Computed values

Calculations on a neutral missing Ge atom (VGe) in ordered Ge1.5Si1.5N4 (P-6, hexagonal) (28 atoms/cell) with DFT-PBEsol yield a mean outward relaxation of the nearest neighbours around the defect of 0.025 Å and a displacement d_max of the most displaced host atom of 0.188 Å.
With DFT-PBE, we obtain for a neutral missing Zn atom (VZn) (site 3 of 3) in ordered Hg0.5Zn0.5S (P3m1, trigonal) (36 atoms/cell) a mean outward relaxation of the nearest neighbours around the defect of 0.045 Å and a displacement d_max of the most displaced host atom of 0.214 Å.
Calculations on a neutral missing O atom (VO) (site 7 of 8) in ordered Zr0.25Ti0.75O2 (Pm, monoclinic) (24 atoms/cell) with DFT-PBEsol yield a mean outward relaxation of the nearest neighbours around the defect of -0.049 Å and a displacement d_max of the most displaced host atom of 0.166 Å.
With DFT (LDA), we obtain for a neutral Sn-on-Ti antisite in Ba2TiSnO6 (Fm-3m) (40-atom cell) a mean outward relaxation of the nearest neighbours around the defect of 0.057 Å and a displacement d_max of the most displaced host atom of 0.057 Å.